Computed values

Crystal  Symmetry  System  Functional  Remark  Hole mass (harmonic mean over directions) [m_e]
Sn9Si3O16  C222  +1.5% biaxial strain in the (001) plane  r2SCAN+rVV10  doubtful  2.036